DFT results

crystal; case; functional; remark; change in the ferromagnetic slab's spin moment on coating [μB per molecule]
clean Co(0001); ordered monolayer of the phosphonic acid C6H7O3P (R-PO(OH)2 → RPO3* + H2, R = phenyl), areal density 3.17 nm⁻², 1-molecule supercell; optB88-vdW on rev-vdW-DF2 geometries; "not checked against measurements; uncertain by about 0.2 μB"; 0.3